Computed values

- freestanding (001)-oriented ZrO₂ thin film 6 cation layers thick, cut from the ferroelectric orthorhombic Pca2_1 phase, polar axis: c, cell: 1×2 (53 Å²), adsorbates per cell: 2 OH⁻ on the positive face and 2 H⁺ on the negative, doping per cell: 1 Ge_Zr, dopant position: outermost cation layer of the positive face: r²SCAN+rVV10 (remark: not checked against measurements) mean effective coordination number of Ge 4.7, mean bond length of Ge 1.847 Å, mean Bader charge of Ge 2.43 e, mean change in the bond vectors far from the dopants 0.00 Å
- a free-standing (101) film of 6 cation layers cut from tetragonal (P42/nmc) Hf0.5Zr0.5O2, indexed on a 3.6 × 3.6 × 5.2 Å cell, Hf and Zr in alternate planes, bare, doped with 1 Ge for Hf per 45 Å² cell, dopants in the middle layers: r²SCAN+rVV10 (remark: not checked against measurements) mean effective coordination number of Ge 4.0, mean bond length of Ge 1.805 Å, mean Bader charge of Ge 2.46 e, mean change in the bond vectors far from the dopants 0.10 Å